{"compound": "HfZr4CN4", "space_group": "R-3m, rhombohedral", "system": "[0001] axis strained uniaxially by +4.5%", "method": "PET-OMAD-S (machine-learned potential)", "strain energy per atom [meV per atom]": 20.30, "longitudinal stress in uniaxial tension (+) or compression (−) [GPa]": 12.03}
{"compound": "ordered AlP0.5As0.5", "space_group": "P-4m2, tetragonal", "method": "GFN1-xTB (tight binding)", "mean atomic volume [Å3/atom]": 21.4}
{"compound": "Pb7Sn", "space_group": "P3m1", "method": "PBEsol", "B_0 [GPa]": 31}
{"compound": "CdSiN2", "space_group": "P3m1, trigonal", "method": "PBEsol", "B_0 [GPa]": 152}